Calculated properties

Task: estimate the SevenNet-l3i5+D3(BJ) (machine-learned potential) result for a 2D form of Bi1 Sb1 Se2 Te1 (R-3m) (3L).
Answer: cleavage energy 0.41 J m-2

Q: What does PW91 give for Cd substituting for Ga (Cd_Ga) in a sheet of gallium sulfide (GaS) (1 in every 18 substituted) (remark: doubtful)?
A: The electron affinity is 5.73 eV.

Q: What does PBEsol give for a 2D form of S1 Se3 Ta2?
A: The E_form is -0.88 eV/atom.

Task: estimate the PBEsol result for La1 Nb1 O8 Ta1 Y1 (P2).
Answer: mass density 6.806 g/cc, mean nearest-neighbour distance 1.986 Å, lattice parameter a 5.188 Å, b 5.548 Å, cell parameter along the c axis 5.374 Å and β (conventional cell) 96.69 °

Q: What does WC give for Ge substituting for Si (Ge_Si) in gamma-Ni2SiO4 (1 in every 4 substituted)?
A: The cell spin magnetic moment is 16 μB and the largest on-site spin moment is 1.556 μB.

Task: estimate the HSE06 result for a 2D form of Ge1 O3 Ti1 (R-3) (2L).
Answer: calculated energy gap 2.33 eV

Task: estimate the PBE result for a neutral Sb-on-Te antisite defect (Sb_Te) (next to 1 Bi and 2 In) in a sheet of Bi2 In1 Sb1 Te6 (20-atom simulation cell).
Answer: cell spin magnetic moment 1 μB and largest on-site spin moment 0.150 μB

Task: estimate the MACE-MPA-0+D3(BJ) (machine-learned potential) result for Hf2 S1 Se3 (P-3m1).
Answer: E_form -1.46 eV/atom

Q: What does PBE give for Ge4SnSiN8 (P1)?
A: The average volume per atom is 11.9 Å^3/atom.

Q: What does PBE give for a 2D form of Mo1 S3 Se3 W2 (Cm) (2L) (remark: doubtful)?
A: The valence band maximum below the vacuum level is 4.89 eV.

Q: What does PBEsol give for Nb substituting for vanadium (Nb_V) in titanium vanadium germanide (TiVGe4) (F222) (1 in every 6 substituted)?
A: The density of states N(E) averaged over approximately E_F ± 0.4 eV is 0.450 states/eV per atom.

Task: estimate the CHGNet 0.3.0 (machine-learned potential) result for the (100) surface of tetragonal SrTiO3 (I4/mcm) (8.3 Å film).
Answer: E_surf 0.84 J m-2

Q: What does PET-OMat-S (machine-learned potential) give for the (11-20) facet of intermetallic CoPd (P-6m2) (5.3-Å-thick slab)?
A: The E_surf is 1.70 J m-2.

Q: What does PBE give for the (10-10) facet of wurtzite HgTe (8.0-Å-thick slab)?
A: The electron affinity is 4.16 eV.
In the lab, HgTe (F-43m) shows an electron affinity of 5.5 eV.

Task: estimate the PBE result for the neutral Ti vacancy (V_Ti) (site 1 of 2) in lead titanium oxide (PbTi3O8) (Cmmm) (24-atom simulation cell).
Answer: cell spin magnetic moment 3.993 μB and largest on-site spin moment 0.370 μB

Q: What does PBE give for the (010) surface of In2Hf2O7 (C2/m) (9.0 Å film) (remark: doubtful: it includes the strain energy of another functional's geometry)?
A: The E_surf is 0.85 J m-2.

Q: What does r²SCAN+D4 give for the (110) surface of Mg3ZnO4 (P4/mmm) (8.5 Å film)?
A: The electron affinity is 1.87 eV.

Q: What does PBEsol give for Cl substituting for Se (Cl_Se) (next to 3 Cd and 1 Mn) in cadmium manganese selenide (CdMnSe2) (Cm) (1 in every 16 substituted)?
A: The energy of substitution is 0.38 eV.

Task: estimate the PBEsol result for Ta2MoSi6 (C222).
Answer: lattice parameter a 4.690 Å, b 8.210 Å, cell parameter along the c axis 6.522 Å, mass density 8.283 g/cc, mean nearest-neighbour distance 2.546 Å and separation of the closest pair of atoms 2.530 Å

Q: What does PET-OMat-S (machine-learned potential) give for intermetallic RuCoAl4 (I4/mmm)?
A: The average volume per atom is 16.1 Å^3/atom.

Task: estimate the PBEsol result for the (010) surface of FeB4 (Pnnm) (7.9 Å film) (remark: doubtful).
Answer: E_vac − E_F 5.83 eV

Q: What does PBE+D3(BJ) give for a 2D form of Ga2 S1 Se1 (R3m) (3L)?
A: The calculated energy gap is 1.40 eV.

Task: estimate the r²SCAN+SOC result for the (11-20) facet of barium silicide (BaSi2) (P6/mmm) (4.1-Å-thick slab).
Answer: calculated energy gap 0.00 eV
Experimentally, bulk BaSi2 (orthorhombic BaSi2 type, Pnma) has a band gap of 1.3 eV (300 K, indirect).

Task: estimate the MEAM (force field) result for the (001) surface of rock-salt TiN (Fm-3m) (10.4 Å film).
Answer: E_surf 1.30 J m-2

Task: estimate the WC result for O substituting for C (O_C) (next to 6 Ta) in tantalum hafnium carbide (Ta3Hf2C5) (I4/mmm) (20% O doping).
Answer: density of states N(E) averaged over approximately E_F ± 0.4 eV 0.412 states/eV per atom

Task: estimate the PBEsol result for Pt substituting for Cu (Pt_Cu) (site 3 of 4) in intermetallic Ag3Cu4Al3 (P3m1) (25% Pt doping).
Answer: density of states N(E) averaged over approximately E_F ± 0.4 eV 0.304 states/eV per atom

Task: estimate the PBEsol result for Fe substituting for Mn (Fe_Mn) in manganese selenide (MnSe) (R-3m) (1 in every 14 substituted).
Answer: calculated energy of the lowest unoccupied state relative to the highest occupied state 0.000 eV

Q: What does MACE-MPA-0+D3(BJ) (machine-learned potential) give for magnesium cadmium chloride (MgCdCl4) (P2/c)?
A: The G_H is 15.52 GPa and the polycrystalline Young's modulus (Hill) is 38.97 GPa.

Task: estimate the r²SCAN+rVV10 result for the (010) facet of tantalum niobium arsenide (TaNbAs4) (Cm) (10.1-Å-thick slab).
Answer: E_vac − E_F 4.64 eV

Task: estimate the rev-vdW-DF2 result for In2Al3B3N8 (Pm).
Answer: E_form -0.77 eV/atom

Q: What does PBEsol give for Nb3B2 (P4/mbm) (remark: doubtful: it includes the strain energy of another functional's geometry)?
A: The E_form is -0.68 eV/atom.

Q: What does WC give for the (110) facet of thortveitite (Sc2Si2O7) (C2/m) (15.2-Å-thick slab) (remark: doubtful: it includes the strain energy of another functional's geometry)?
A: The E_surf is 1.07 J m-2.